Simulation summary

According to MEAM (force field), CoCu [P4/nmm] (at 10 GPa) has an enthalpy relative to the P-3m1 structure of 43.03 meV/atom.